Simulation summary

Task: estimate the DFT (r2SCAN) result for BaRhZn2 (R3m).
Answer: elastic shear modulus 18.6 GPa, Young's modulus of elasticity 50.4 GPa, transverse contraction ratio 0.35, density 6.52 g/cm³, inverse volume compressibility 55.2 GPa and universal anisotropy index A^U 1.5

Task: estimate the r²SCAN+rVV10 result for CsP<sub>7</sub> (No. 57).
Answer: formation energy per atom -0.26 eV/atom

Task: estimate the DFT (r2SCAN) result for SrZnGaAl<sub>2</sub> (No. 107).
Answer: ρλ along the worst axis 61.8 ×10⁻¹⁶ Ω m²

Task: estimate the DFT (r2SCAN) result for HfCoAl (No. 189).
Answer: C<sub>11</sub> 244 GPa, C<sub>12</sub> 89.5 GPa, C<sub>13</sub> 121 GPa, C<sub>33</sub> 194 GPa and C<sub>44</sub> 113 GPa

Q: What does DFT (r2SCAN) give for SrSn<sub>2</sub>Ge<sub>2</sub> (No. 164)?
A: The DOS at E<sub>F</sub> with SOC is 0.22 per eV per atom.

Q: What does r²SCAN shifted to the HSE06 gap give for Zn<sub>2</sub>Sn<sub>3</sub>O<sub>8</sub> (No. 186)?
A: The long-wavelength limit of the optical refractive index n<sub>∞</sub> is 1.92, the electronic dielectric constant is 3.70, the refractive index n (λ = 589 nm) is 1.96, the double refraction at long wavelengths is 0.076, the optical anisotropy Δn (589 nm) is 0.075 and the Abbe number (ν<sub>d</sub>) is 31.

Q: What does r²SCAN+rVV10 give for C<sub>10</sub>H<sub>14</sub>F<sub>6</sub>N<sub>2</sub>O<sub>4</sub>V<sub>2</sub> (No. 2)?
A: The site-resolved magnetic moment (V) is 0.72 Bohr magnetons.

Q: What does DFT (r2SCAN) give for ScNi4Cu2 (I4/mmm) (remark: metallic, and in good metals electrons carry most of the heat)?
A: The bulk/shear modulus ratio is 3.09, the longitudinal sound velocity is 5.53 km s⁻¹, the transverse sound velocity is 2.63 km s⁻¹, the average sound velocity is 2.96 km s⁻¹, the Debye temperature is 383 K and the κ<sub>ph</sub>,min is 1.1 W m-1 K-1.

Task: estimate the r²SCAN+rVV10 result for ICl<sub>2</sub> (No. 1).
Answer: energy offset between the first and second valence bands 0.09 eV

Q: What does DFT (r2SCAN) give for Hf<sub>2</sub>TiRu (No. 123)?
A: The compression modulus is 138 GPa.

Task: estimate the r²SCAN+rVV10 result for C<sub>9</sub>H<sub>14</sub>N<sub>2</sub>O<sub>7</sub> (No. 4).
Answer: electron density-of-states effective mass 7.1 m_0, electron effective density of states (Nc) at 300 K 4.8e+20 cm^-3, energy offset of the second conduction band from the first 0.00 eV, hole effective mass m<sub>p</sub>* 36 m_0, hole density-of-states effective mass 20 m_0 and effective density of states for holes at T = 300 K 2.2e+21 cm^-3

Q: What does DFT (r2SCAN) give for BaMgAu<sub>4</sub>Ga<sub>2</sub> (No. 166)?
A: The Au–Ga nearest-neighbor distance is 2.67 Å, the Mg–Au nearest-neighbor distance is 2.70 Å and the Ba–Au nearest-neighbor distance is 3.37 Å.

Task: estimate the DFT (r2SCAN) result for Ca5P4 (Cmce).
Answer: electron density-of-states effective mass 6.0 m_0, electron effective density of states (Nc) at 300 K 3.7e+20 cm^-3, energy offset of the second conduction band from the first 0.00 eV, hole effective mass m<sub>p</sub>* 0.76 m_0, hole density-of-states effective mass 1.0 m_0 and effective density of states for holes at T = 300 K 2.7e+19 cm^-3

Q: What does DFT (r2SCAN) give for YFeSi<sub>3</sub> (No. 107)?
A: The elastic shear modulus is 72.4 GPa, the Young's modulus of elasticity is 183 GPa, the transverse contraction ratio is 0.26, the density is 4.86 g/cm³, the inverse volume compressibility is 128 GPa and the universal anisotropy index A^U is 0.03.

Task: estimate the r²SCAN+rVV10 result for PrTeCl (No. 129).
Answer: compression modulus 66 GPa

Task: estimate the r²SCAN+rVV10 result for Y<sub>5</sub>Bi<sub>4</sub>Te (No. 87).
Answer: volume per atom 30.7 Å³ per atom

Q: What does DFT (r2SCAN) give for NbRu6In5 (Cmmm)?
A: The density of states at the Fermi energy is 0.62 per eV per atom.

Q: What does DFT (r2SCAN) give for Sr<sub>3</sub>YRhO<sub>6</sub> (No. 167)?
A: The C<sub>11</sub> is 187 GPa, the C<sub>12</sub> is 76.3 GPa, the C<sub>13</sub> is 69.8 GPa, the C<sub>33</sub> is 268 GPa, the C<sub>44</sub> is 69.3 GPa and the C<sub>14</sub> is 10.9 GPa.

Q: What does r²SCAN+U give for Na2SrU2O7 (I4/mmm)?
A: The largest on-site spin moment (sphere-integrated) is 0.87 Bohr magnetons.

Q: What does DFT (r2SCAN) give for Co<sub>21</sub>Ga<sub>2</sub>B<sub>6</sub> (No. 225)?
A: The C<sub>11</sub> is 321 GPa, the C<sub>12</sub> is 196 GPa and the C<sub>44</sub> is 111 GPa.

Task: estimate the DFT (r2SCAN) result for Na<sub>2</sub>CeNpN<sub>4</sub> (No. 10).
Answer: energy separation to the next valence band of the same spin 0.22 eV

Q: What does DFT (r2SCAN) give for Ba<sub>3</sub>Cu<sub>2</sub>O<sub>6</sub> (No. 139)?
A: The C<sub>11</sub> is 162 GPa, the C<sub>12</sub> is 95.8 GPa, the C<sub>13</sub> is 54.5 GPa, the C<sub>33</sub> is 168 GPa, the C<sub>44</sub> is 41.5 GPa and the C<sub>66</sub> is 77.3 GPa.

Q: What does DFT (r2SCAN) give for TiCoPdAl (No. 216)?
A: The largest on-site spin moment (sphere-integrated) is 1.60 Bohr magnetons.

Task: estimate the DFT (r2SCAN) result for Y<sub>3</sub>PO<sub>3</sub> (No. 12).
Answer: Bader volume averaged over Y sites 13.7 Å³, Bader volume averaged over P sites 33.2 Å³ and Bader volume averaged over O sites 15.2 Å³

Q: What does DFT (r2SCAN) give for Nd<sub>3</sub>NiGaS<sub>7</sub> (No. 173)?
A: The bulk/shear modulus ratio is 1.95, the longitudinal sound velocity is 4.61 km s⁻¹, the transverse sound velocity is 2.55 km s⁻¹, the average sound velocity is 2.84 km s⁻¹, the Debye temperature is 302 K and the κ<sub>ph</sub>,min is 0.69 W m-1 K-1.

Task: estimate the DFT (r2SCAN) result for Ni<sub>2</sub>RuCu (No. 123).
Answer: free-carrier plasma energy without interband screening 5.61 eV, minimum Drude plasma frequency over polarization directions 4.39 eV, localized surface plasmon resonance quality factor −ε<sub>1</sub>/ε<sub>2</sub> at 633 nm 0.75, fraction of incident sunlight absorbed by an opaque specimen 25 %, luminous transmittance of a 10 nm thick film 14 % and spectral width of the indefinite-permittivity range 0.00 eV

Q: What does r²SCAN+rVV10 give for C<sub>6</sub>H<sub>26</sub>N<sub>4</sub>O<sub>10</sub>S<sub>2</sub> (No. 2)?
A: The electron density-of-states effective mass is 1.4 m_0, the electron effective density of states (Nc) at 300 K is 4.2e+19 cm^-3, the energy offset of the second conduction band from the first is 0.81 eV, the hole effective mass m<sub>p</sub>* is 35 m_0, the hole density-of-states effective mass is 22 m_0 and the effective density of states for holes at T = 300 K is 2.6e+21 cm^-3.

Task: estimate the DFT (r2SCAN) result for MgZnSn2 (P4/mmm).
Answer: Bader volume averaged over Mg sites 7.3 Å³, Bader volume averaged over Zn sites 19.8 Å³ and Bader volume averaged over Sn sites 30.8 Å³

Q: What does DFT (r2SCAN) give for La3Ga2 (C2/c)?
A: The net magnetic moment μ is 0.12 μ_B/atom.

Q: What does DFT (r2SCAN) give for TiTa6Nb2 (P-3m1)?
A: The bandgap calculated with spin–orbit coupling (SOC) is 0.00 eV.

Task: estimate the DFT (r2SCAN) result for ScZnGaSn (Pmmm) (remark: metallic, and in good metals electrons carry most of the heat).
Answer: bulk/shear modulus ratio 2.27, longitudinal sound velocity 4.30 km s⁻¹, transverse sound velocity 2.27 km s⁻¹, average sound velocity 2.53 km s⁻¹, Debye temperature 284 K and κ<sub>ph</sub>,min 0.70 W m-1 K-1

Q: What does r²SCAN shifted to the HSE06 gap give for LuZnPO (No. 166)?
A: The long-wavelength limit of the optical refractive index n<sub>∞</sub> is 2.80, the electronic dielectric constant is 7.83, the refractive index n (λ = 589 nm) is 3.02, the double refraction at long wavelengths is 0.048, the optical anisotropy Δn (589 nm) is 0.049 and the energy at which direct absorption first reaches 1 per micrometre is 2.79 eV.